DFT results

K2BO2(OH) in Pnma
functional: r2SCAN
Bader partial charge averaged over K sites: 0.85 e
Bader partial charge averaged over H sites: 0.61 e
Bader partial charge averaged over B sites: 2.38 e
Bader partial charge averaged over O sites: -1.57 e

orthorhombic potassium cadmium fluoride
functional: r2SCAN
average Bader volume per K atom: 19.2 Å^3
average Bader volume per Cd atom: 14.1 Å^3
average Bader volume per F atom: 15.8 Å^3

Cs3Cr2H9 in P6_3/mmc
functional: r2SCAN
conduction-band effective mass: 5.80 m0

SrGeBi in Cmcm
functional: r2SCAN+rVV10
interband part of Im ε(ω) at a photon energy of 3 eV: 11
interband part of Im ε(ω) at a photon energy of 5 eV: 7.5

scandium(III) selenide in C2/m
functional: HSE06
calculated minimum direct band gap: 2.16 eV
calculated band gap including spin-orbit coupling: 1.24 eV
calculated Eg^dir (with SOC): 2.14 eV
experimental value: Sc2Se3 (Fddd): band gap 2.13 eV

AcCrMoO6 in P312
functional: r2SCAN+U shifted to the HSE06 gap
ordinary index no at 589 nm (E ⊥ c): 2.37
refractive index along the c axis at 589 nm: 2.24

Y3MgSc3S8 in R-3m
functional: r2SCAN
unscreened free-electron (Drude) plasma energy: 4.39 eV
minimum unscreened plasma energy over polarizations: 4.27 eV
lowest plasmon excitation energy: 2.12 eV
transparency window width above the plasmon energy: 0.00 eV
localized surface plasmon resonance quality factor −ε1/ε2 at 633 nm: 0.49
fraction of incident sunlight absorbed by an opaque specimen: 52 %

Rb2Hg2PdBr2Cl6 in C2/m
functional: r2SCAN+rVV10
Bader partial charge averaged over Rb sites: 0.87 e
Bader partial charge averaged over Hg sites: 0.82 e
Bader partial charge averaged over Pd sites: 0.65 e
Bader partial charge averaged over Br sites: -0.40 e
Bader partial charge averaged over Cl sites: -0.54 e